monoclinic (P21/c) HfO2 with Cr on 18.8% of the cation sites and compensating vacancies on 4.69% of the O sites, stress-free, one quasi-random Hf26Cr6O61 cell | r2SCAN+rVV10 | mean Cr charge state from Bader partitioning, positive for electron loss: 1.85 e | mean Hf charge state from Bader partitioning, positive for electron loss: 2.71 e | mean O charge state from Bader partitioning, positive for electron loss: -1.34 e